the reaction Ru(C6H6)(tmm)* → Ru(CH2C(CH)CH2)(C6H6)* + H* on Ru(0001) precovered with 10.1 H per nm², 1.59 nm² cell, tmm: trimethylenemethane by harmonic transition-state theory on r2SCAN+rVV10//rev-vdW-DF2 (remark: the same calculation in rev-vdW-DF2 missed its lab check on clean surfaces' barriers; the search may have missed a lower arrangement of the layer; any barrier to entering the layer is left out; may be too fast, as any rise to the separated fragments isn't counted) → log10 of the unblocked reaction probability per gas-surface encounter at 300 °C (no blocking by the layer) 0.0
reaction Mo(PhMe)2* → Mo(cyclo[C(CH2)CHCHCHCHCH])(PhMe)* + H* on Mo(110) precovered with 1.1 PhMe per nm², 1.75 nm² cell by harmonic transition-state theory on rev-vdW-DF2 (remark: this method missed its lab check on clean surfaces' barriers; the barrier may be far too high, as the path may not begin at the reactant's lowest pose; any barrier to entering the layer is left out; may be too fast, as any rise to the separated fragments isn't counted) → log10 of the unblocked reaction probability per gas-surface encounter at 300 °C (no blocking by the layer) 0.0
SiH3CH3(ads) → SiH2CH3(ads) + H(ads) on C54 TiSi2(111) (Si termination, C6H6 precoverage 1.7 nm⁻²), 1.82 nm² cell by harmonic transition-state theory on optB88-vdW//rev-vdW-DF2 (remark: the same calculation in rev-vdW-DF2 missed its lab check on clean surfaces' barriers; any barrier to entering the layer is left out) → log10 of the unblocked reaction probability per gas-surface encounter at 300 °C (no blocking by the layer) -0.5
reaction SiH3CH3* → CH3* + SiH3* on Si-terminated tetragonal MoSi2(112) precovered with 9.7 CO per nm², 1.24 nm² cell by harmonic transition-state theory on rev-vdW-DF2 (remark: this method missed its lab check on clean surfaces' barriers; the layer has a lower arrangement that the search missed; the barrier may be too high, as the path starts above the reactants' lowest state; the surface itself rearranges; counts from the reactant's rearranged layer; the top may be too high, as its layer is in a higher form than the reactant's; may include a further rebuilding of the surface; only an estimate, as no saddle converged) → log10 of the unblocked reaction probability per gas-surface encounter at 300 °C (no blocking by the layer) -23.3